Calculated properties

With r2SCAN molecular dynamics, we obtain for the recoil ejection of Al from the surface of AlN(0001) carrying 3 F per 4 outermost Al (Al launched straight out along the surface normal, E_recoil = 18.23 eV, 3×Al-N + 2×Al-F bonds, 1.69 Å under the highest atom, A = 1.00 nm², T = 0 K, one run) a greatest force pulling the Al back of 7.26 eV/Å, a rise of the Al at the greatest force of 0.98 Å, an angle of its flight from the normal (as the Al comes clear) of 21 degrees, a kinetic energy of its lateral motion (as the Al comes clear) of 0.36 eV, a kinetic energy of the slab (as the Al comes clear) of 1.83 eV and a largest displacement in the slab (as the Al comes clear) of 0.84 Å.